DFT results

fluorinated monoclinic HfO2(-111), with 18.3 F per nm², F atom (bonded to Xe, and to Hf of the surface) of intact adsorbed XeF2, coverage 0.76 per nm² by r2SCAN on r2SCAN+rVV10 geometries (remark: the surface is metastable, as it has a lower form; a bond of the surface opens) → Bader charge of F (ground state) -0.67 e, Bader charge of F (with the core hole, counting its charge) -0.01 e, adsorbate's gain of Bader electrons with the core hole (which overstates the charge transfer) 0.13